DFT results

HSE06 gives Nb2V4O9 (Cc, #9) (remark: the magnetic order is undecided) a maximum local magnetic moment of 2.06 μB, a μ_0M_s of 0.00 T and an energy advantage of parallel spin alignment over the best alternative arrangement of -219 meV per magnetic atom.
r²SCAN gives Mn5FeGe2 (P-4m2, #115) a maximum local magnetic moment of 3.57 μB, a μ_0M_s of 0.39 T, an absolute spin polarisation at the Fermi level of 21 % and an energy advantage of parallel spin alignment over the best alternative arrangement of -100 meV per magnetic atom.
r²SCAN gives EuTa2S6 (P-1, #2) a maximum local magnetic moment of 6.66 μB, a μ_0M_s of 0.00 T, an absolute spin polarisation at the Fermi level of 0.00 % and an energy advantage of parallel spin alignment over the best alternative arrangement of -4 meV per magnetic atom.
r2SCAN+rVV10 predicts that MnNi2Bi (Pmmn, #59) has a maximum local magnetic moment of 3.52 μB, a μ_0M_s of 0.00 T, an absolute spin polarisation at the Fermi level of 0.00 % and an energy advantage of parallel spin alignment over the best alternative arrangement of -96 meV per magnetic atom.
r2SCAN+U predicts that FeMoO4 (P-421m) has a maximum local magnetic moment of 3.95 μB, a μ_0M_s of 0.00 T and an energy advantage of parallel spin alignment over the best alternative arrangement of -107 meV per magnetic atom.
r2SCAN+rVV10 gives VPt2Sb3 (Cm, #8) a maximum local magnetic moment of 1.68 μB, a μ_0M_s of 0.01 T and an absolute spin polarisation at the Fermi level of 2 %.
HSE06 gives Sr3LaMo3O12 (P-1, #2) a maximum local magnetic moment of 1.42 μB, a μ_0M_s of 0.00 T and an energy advantage of parallel spin alignment over the best alternative arrangement of -52 meV per magnetic atom.
HSE06 gives K2La4Al3Ta2WO18 (P-3, #147) a maximum local magnetic moment of 1.19 μB, a μ_0M_s of 0.00 T and an energy advantage of parallel spin alignment over the best alternative arrangement of -91 meV per magnetic atom.
r²SCAN predicts that AgRuTaO5 (P3) has a maximum local magnetic moment of 1.16 μB, a μ_0M_s of 0.23 T and an energy advantage of parallel spin alignment over the best alternative arrangement of 1 meV per magnetic atom.
r2SCAN+rVV10 gives Mn2Sc2Se5 (Cm, #8) a maximum local magnetic moment of 4.37 μB, a μ_0M_s of 0.00 T and an energy advantage of parallel spin alignment over the best alternative arrangement of -139 meV per magnetic atom.
r²SCAN gives FeCoAl4 (P4/mmm, #123) a maximum local magnetic moment of 2.13 μB, a μ_0M_s of 0.20 T, an absolute spin polarisation at the Fermi level of 1 % and an energy advantage of parallel spin alignment over the best alternative arrangement of 37 meV per magnetic atom.
r2SCAN+U gives NiSc3O6 (Ibca, #73) (remark: the magnetic order is undecided) a maximum local magnetic moment of 1.04 μB, a μ_0M_s of 0.00 T and an energy advantage of parallel spin alignment over the best alternative arrangement of 0.0 meV per magnetic atom.
r²SCAN gives La3O4 (R-3m, #166) (remark: the magnetic order is undecided) a maximum local magnetic moment of 0.08 μB, a μ_0M_s of 0.04 T and an absolute spin polarisation at the Fermi level of 17 %.
r²SCAN gives TiWSn2 (P-3m1, #164) a maximum local magnetic moment of 1.33 μB, a μ_0M_s of 0.03 T and an absolute spin polarisation at the Fermi level of 19 %.
r²SCAN predicts that Ti4MnCo3 (Im-3m, #229) has a maximum local magnetic moment of 1.27 μB, a μ_0M_s of 0.22 T, an absolute spin polarisation at the Fermi level of 62 % and an energy advantage of parallel spin alignment over the best alternative arrangement of 40 meV per magnetic atom.
r2SCAN+U+rVV10 predicts that BiCuNi2O6 (Pnma, #62) has a maximum local magnetic moment of 1.68 μB, a μ_0M_s of 0.00 T and an energy advantage of parallel spin alignment over the best alternative arrangement of -11 meV per magnetic atom.
Experiment gives NdCrO3 (Pnma) an ordered moment of 2.6 μB (orthorhombic perovskite, for Cr, neutron diffraction). r2SCAN+U predicts that NdCrO3 (Pnma, #62) (remark: 4f moments left out) has a maximum local magnetic moment of 2.38 μB, a μ_0M_s of 0.00 T and an energy advantage of parallel spin alignment over the best alternative arrangement of -46 meV per magnetic atom.
r2SCAN+U gives MnFe2IrO6 (R32, #155) a maximum local magnetic moment of 3.89 μB, a μ_0M_s of 0.00 T and an absolute spin polarisation at the Fermi level of 0.00 %.
r2SCAN+rVV10 gives AgTaSb2Te6 (P3, #143) (remark: the magnetic order is undecided) a maximum local magnetic moment of 0.35 μB, a μ_0M_s of 0.00 T, an absolute spin polarisation at the Fermi level of 33 % and an energy advantage of parallel spin alignment over the best alternative arrangement of -1 meV per magnetic atom.
r²SCAN predicts that Sc2Mn3Co (Cmcm, #63) has a maximum local magnetic moment of 3.43 μB, a μ_0M_s of 0.30 T, an absolute spin polarisation at the Fermi level of 15 % and an energy advantage of parallel spin alignment over the best alternative arrangement of -99 meV per magnetic atom.
r2SCAN+rVV10 predicts that V2SiSe5 (Cm, #8) (remark: the magnetic order is undecided) has a maximum local magnetic moment of 1.88 μB, a μ_0M_s of 0.20 T, an absolute spin polarisation at the Fermi level of 84 % and an energy advantage of parallel spin alignment over the best alternative arrangement of -3 meV per magnetic atom.
Experimentally, NiS (P63/mmc) has an ordered moment of 1.5 μB (B8, for Ni, 0 K). r2SCAN+rVV10 gives hexagonal NiS a maximum local magnetic moment of 1.19 μB, a μ_0M_s of 0.00 T and an energy advantage of parallel spin alignment over the best alternative arrangement of -255 meV per magnetic atom.
r²SCAN gives GdIrO3 (Cmcm) a maximum local magnetic moment of 6.84 μB, a μ_0M_s of 0.00 T and an energy advantage of parallel spin alignment over the best alternative arrangement of -1 meV per magnetic atom.
r²SCAN predicts that Y6CrGe (P21/m) has a maximum local magnetic moment of 3.82 μB, a μ_0M_s of 0.09 T, an absolute spin polarisation at the Fermi level of 60 % and an energy advantage of parallel spin alignment over the best alternative arrangement of 41 meV per magnetic atom.
r2SCAN+U gives LaMnHfO5 (Cc, #9) a maximum local magnetic moment of 3.32 μB, a μ_0M_s of 0.48 T and an energy advantage of parallel spin alignment over the best alternative arrangement of 2 meV per magnetic atom.
r²SCAN predicts that Ti5Ge (P2_1/m, #11) has a maximum local magnetic moment of 0.59 μB, a μ_0M_s of 0.02 T, an absolute spin polarisation at the Fermi level of 6 % and an energy advantage of parallel spin alignment over the best alternative arrangement of -7 meV per magnetic atom.
r2SCAN+rVV10 gives GeTaSe4 (P2/c, #13) a maximum local magnetic moment of 0.39 μB, a μ_0M_s of 0.00 T and an absolute spin polarisation at the Fermi level of 5 %.
r2SCAN+U predicts that TiGeMoO6 (Pmn21) has a maximum local magnetic moment of 1.04 μB, a μ_0M_s of 0.00 T and an energy advantage of parallel spin alignment over the best alternative arrangement of -59 meV per magnetic atom.
r2SCAN+rVV10 predicts that Mn12As3NTe6 (Cm, #8) has a maximum local magnetic moment of 4.14 μB, a μ_0M_s of 0.00 T and an energy advantage of parallel spin alignment over the best alternative arrangement of -420.3 meV per magnetic atom.
r2SCANh gives V2MoO6 (P42/mnm) a maximum local magnetic moment of 1.44 μB, a μ_0M_s of 0.00 T and an energy advantage of parallel spin alignment over the best alternative arrangement of -25 meV per magnetic atom.
r²SCAN gives BaLa5Ir3 (C2/m) a maximum local magnetic moment of 0.17 μB, a μ_0M_s of 0.00 T, an absolute spin polarisation at the Fermi level of 0.00 % and an energy advantage of parallel spin alignment over the best alternative arrangement of -5 meV per magnetic atom.
PBEsol predicts that La2FeGa6 (Fm-3m) has a maximum local magnetic moment of 1.90 μB, a μ_0M_s of 0.13 T, an absolute spin polarisation at the Fermi level of 25 % and an energy advantage of parallel spin alignment over the best alternative arrangement of 41 meV per magnetic atom.